First-principles data

## monoclinic Cl4CrNa (C2/c)
r2SCAN+U+rVV10 results
net spin moment: 0.50 Bohr magnetons per atom